Computed values

compound & symmetry & functional & remark & result \\
\hline
Sn₂AgBaS₆ & C2/c & r²SCAN+rVV10 & elastically unstable & elastic constant (C44) 15.0 GPa; elastic constant (C55) 19.3 GPa; elastic constant (C66) -0.6 GPa; elastic constant (C15) 5.0 GPa; elastic constant (C25) -3.3 GPa; elastic constant (C35) -3.2 GPa \\
AuNb2Se4 & P3m1 & r²SCAN+rVV10 & - & mean Bader basin volume (Au) 22.9 Å³; mean Bader basin volume (Nb) 14.2 Å³; mean Bader basin volume (Se) 24.3 Å³ \\
Np₂LiK₃O₆ & C2/m & r²SCAN shifted to the HSE06 gap & - & refractive index at long wavelengths 1.84; electronic permittivity 3.39; refractive index at 589 nm 1.88; birefringence at long wavelengths 0.119; birefringence at 589 nm 0.149; Abbe number 24 \\
MoPd6Pt & Amm2 & r²SCAN & - & volume 14.9 Å³/atom \\
Sc₅YSb₆ & C2/m & r²SCAN+rVV10 & - & interband ε2 (0.5 eV) 4.2; interband ε2 (0.75 eV) 2.8; interband ε2 (1 eV) 14; interband ε2 (1.25 eV) 17; interband ε2 (1.5 eV) 17; interband ε2 (2 eV) 15 \\
Mg2ZrIn3 & Cmmm & r²SCAN & - & mean Bader basin volume (Mg) 7.2 Å³; mean Bader basin volume (Zr) 20.6 Å³; mean Bader basin volume (In) 31.8 Å³ \\
Pt₂Ir & I4/mmm & r²SCAN & - & volume 14.9 Å³/atom \\
Sn₂CrLa₆S₁₄ & P1 & r²SCAN & - & magnetic moment 0.00 μB/atom \\
YScAs2 & R-3m & r²SCAN & - & elastic constant (C11) 160 GPa; elastic constant (C12) 43.6 GPa; elastic constant (C13) 54.9 GPa; elastic constant (C33) 148 GPa; elastic constant (C44) 69.5 GPa; elastic constant (C14) 16.4 GPa \\
C₂₄H₂₄N₂O₂ & P-1 & r²SCAN+rVV10 & - & distance to the next valence band 0.04 eV \\
MgCu₂SbSe₄ & I-42m & r²SCAN+rVV10 & - & resistivity times mean free path along worst axis 75.0 ×10⁻¹⁶ Ω m² \\
Zr₂ScBa₃O₉ & P-3m1 & r²SCAN & - & mean Bader basin volume (Ba) 22.7 Å³; mean Bader basin volume (Sc) 8.2 Å³; mean Bader basin volume (Zr) 9.8 Å³; mean Bader basin volume (O) 14.1 Å³ \\
ThLa₂S₅ & Pnma & r²SCAN & - & electron mass (along b) 0.70 m_e; electron mass (along a) 0.77 m_e; electron mass (along c) 1.1 m_e \\
Au₂Ca₅N₄ & P4/ncc & r²SCAN & - & electron mass (in the ab plane) 0.72 m_e; electron mass (along c) 3.4 m_e \\
NaYbCO₃F₂ & Pnma & r²SCAN & - & hole mass (along a) 5.5 m_e \\
RhNi₄Ti & F-43m & r²SCAN & - & states at the Fermi level per eV per atom of its element (Ti 3d) 0.62; states at the Fermi level per eV per atom of its element (Ni 3d) 0.82; states at the Fermi level per eV per atom of its element (Rh 4d) 0.90 \\
FeVNb₆ & I4/mmm & r²SCAN & - & resistivity times mean free path along worst axis 21.4 ×10⁻¹⁶ Ω m² \\
Ga₃Zr₆C₂N & C2/m & r²SCAN & - & mean interband ε2 from 800 to 2500 nm 30 \\
Ti₂Pr₆O₆S₇ & P2₁/m & r²SCAN & - & formation energy -2.89 eV/atom \\
Sr4RhNbO8 & Cmmm & HSE & - & calculated least direct gap 3.30 eV; calculated band gap with spin-orbit coupling 3.25 eV \\
Cs₃Sb₂Br₉ & P-3m1 & r²SCAN+rVV10 & - & electrons per atom (filled shells, Cs 5p) 6.0; band centre from the valence band top (filled shells, Cs 5p) -7.81 eV; electrons per atom (filled shells, Sb 5s) 1.9; band centre from the valence band top (filled shells, Sb 5s) -7.98 eV; electrons per atom (filled shells, Sb 5p) 2.2; electrons per atom (filled shells, Br 4p) 5.5 \\
Th₂H₂TeSe₂ & R-3m & r²SCAN+rVV10 shifted to the HSE06 gap & - & refractive index at 589 nm (across c) 3.02; refractive index at 589 nm (along c) 3.00 \\
UNaRbBr₆ & P-31c & r²SCAN+U & - & magnetic moment 0.22 μB/atom \\
BiCaCsF₆ & Imma & r²SCAN & - & electrons per atom (filled shells, Cs 5p) 6.0; band centre from the valence band top (filled shells, Cs 5p) -6.61 eV; electrons per atom (filled shells, Bi 6s) 1.9; band centre from the valence band top (filled shells, Bi 6s) -7.24 eV; electrons per atom (filled shells, Bi 6p) 0.9; band centre from the valence band top (filled shells, Bi 6p) -4.16 eV \\